DFT results

Hf2VS2Se4 (Cm) was studied in HSE06+D3(BJ), where its theoretical band gap equals 0.00 eV.
monoclinic La2AlSi (1 0 0) (P21/m) (11.7 Å slab) was studied in HISS (remark: doubtful: it includes the strain energy of another functional's geometry), where its surface energy γ equals 1.19 J/m2.
Within PBEsol, monoclinic Zn2HgBiI3 (Pm) is found to have an average electron effective mass of 0.08 mₑ.
tetragonal Pb4Se3Te (1 1 0) (P4/mmm) (15.5 Å slab) was studied in HSE06, where its electron affinity equals 3.70 eV.
Within r²SCAN, cubic FrKScAgCl6 (F-43m) (remark: doubtful) is found to have an average electron effective mass of 3.27 mₑ.
Within HSE06, tetragonal ZrTiSn (0 0 1) (I4/mmm) (7.8 Å slab) is found to have a theoretical band gap of 0.00 eV.
Within r²SCAN, Ti2ZnAl (P4/mmm) is found to have a length of lattice vector a of 2.813 Å and a cell length c of 7.880 Å.
Within HSE06, the (100) surface of TiNbSb (P4/nmm) (8.8 Å film) is found to have a work function φ of 3.76 eV.
Ca substituting for In in D019 Ti3In (P63/mmc) (1 in 6) was studied in r²SCAN, where its length of lattice vector a equals 5.955 Å, its cell length c equals 4.793 Å, its doped-site bond distance d_avg, averaged over the 12 nearest neighbours equals 3.031 Å and its per-atom volume change ΔV/V0 equals 2.216 %.
Within HSE06, Al substituting for Hg (AlHg) (site 3 of 3) in trigonal Hg3Zn5S6Se2 (P3m1) (site fraction 1/9) is found to have a theoretical largest energy gap near the Fermi level of 0.302 eV and a theoretical occupied-unoccupied gap of 0.000 eV.
Mn3Sb2 (R-3m) was studied in PBEsol, where its volume per atom equals 16.0 A^3/atom.
A neutral missing In atom (VIn) (site 2 of 3) in monoclinic ScIn6GaN8 (C2/m) (32-atom cell, μi = μi(pure element)) was studied in r²SCAN+rVV10, where its E_form equals 5.01 eV.
Within LDA, orthorhombic YIrSn (Pnma) is found to have a mean density of states in a window of roughly ±0.4 eV centred on EF of 0.555 states/eV per atom.
Pd substituting for Sn in pyrite-type SnO2 (Pa-3) (1 in 8) was studied in AM05, where its ΔE_sub equals 3.80 eV.
tetragonal Zr5RuCo4 (P4/mmm) was studied in HSEsol, where its net spin moment equals 0.42 μ_B/atom.
Within PBEsol, vanadium substituting for Ca in titanite-type CaGe2O5 (C2/c) (site fraction 1/4) is found to have a net spin magnetic moment per cell of 2.926 μ_B and a largest local magnetic moment (spin contribution) of 2.193 μ_B.
Within r²SCAN, orthorhombic V3Mo (1 0 0) (Immm) (9.0 Å slab) is found to have a work function φ of 3.87 eV.
Re substituting for Bi (ReBi) in hexagonal Bi2Ge3O9 (P63/m) (site fraction 1/4) was studied in r²SCAN+rVV10, where its ΔE_sub equals 3.86 eV.
Within HSE06, Se substituting for O (next to 2 Ba and 4 Sr) in BaSr4O5 (C2/m) (6.67% Se) is found to have a length of lattice vector a of 12.43 Å, a cell parameter along the b axis of 3.756 Å, a cell length c of 9.263 Å, a doped-site bond distance d_avg, averaged over the 6 nearest neighbours of 2.909 Å and a per-atom volume change ΔV/V0 of 5.106 %.
hexagonal Zr6VGa2 (10-10) (P-62m) (6.5 Å slab) was studied in HSE06 (remark: doubtful: it includes the strain energy of another functional's geometry), where its surface energy γ equals 1.87 J/m2.
rhombohedral Ca2Mg4Zn (R-3m) was studied in vdW-DF2, where its formation energy per atom equals -0.12 eV/atom.
Within PBEsol, a neutral H interstitial in TiW (R3) (32-atom cell) (remark: doubtful: the average over energy may be far from the value at the Fermi level itself, and can even change the other way) is found to have a mean density of states in a window of roughly ±0.4 eV centred on EF of 1.009 states/eV per atom.
Within TM, N substituting for O (NO) (next to 1 Ge, 1 Hf and 1 Si) in orthorhombic HfGeSi2O8 (Cmm2) (site fraction 1/16) is found to have a net spin magnetic moment per cell of 1 μ_B and a largest local magnetic moment (spin contribution) of 0.530 μ_B.
Ba2Au4AlGe3 (P-4m2) was studied in HSE06, where its bulk modulus B0 equals 70 GPa.
cubic V2MoMn (1 1 0) (F-43m) (6.2 Å slab) was studied in r²SCAN, where its surface energy γ equals 3.14 J/m2.
Se substituting for As (4-fold site) in KCd2Zn2As3 (R-3m) (1 in 12) was studied in MS-B86bl (remark: doubtful: it includes the strain energy of another functional's geometry), where its ΔE_sub equals -0.22 eV.
tetragonal Pd5Ni (1 0 1) (P4/mmm) (7.9 Å slab) was studied in HSE06 (remark: doubtful: it includes the strain energy of another functional's geometry), where its surface energy γ equals 1.40 J/m2.
tetragonal LiSc2Ni (P4/mmm) was studied in PBEsol+DMFT, where its theoretical band gap equals 0.00 eV.
A neutral missing Al atom (VAl) in cubic RuAl12 (Im-3) (Al-rich environment, 26 atoms per supercell) was studied in MS-PBEl (remark: doubtful: it includes the strain energy of another functional's geometry), where its E_form equals 0.96 eV.
A neutral missing Sc atom (VSc) in monoclinic BaScAsO5 (C2/c) (32-site supercell) was studied in HSE06, where its theoretical largest energy gap near the Fermi level equals 2.407 eV, its theoretical occupied-unoccupied gap equals 0.546 eV, its net spin magnetic moment per cell equals 3 μ_B and its largest local magnetic moment (spin contribution) equals 0.825 μ_B.
Within HISS, S substituting for Te (STe) (site 1 of 4) in trigonal HfZrTa2Te8 (P-3m1) (site fraction 1/24) is found to have a mean density of states in a window of roughly ±0.4 eV centred on EF of 0.349 states/eV per atom.
Ag substituting for Bi (AgBi) (site 2 of 3) in nevskite (bismuth monoselenide) (site fraction 1/18) was studied in LDA (remark: doubtful), where its ΔE_sub equals 0.92 eV.